Computed values

Crystal, Symmetry, Case, Method, Calculated smallest direct gap [eV]
CsCuBr3, I4/mmm, "+2.4% uniaxial strain along [001], other dimensions held", HLE16, 0.354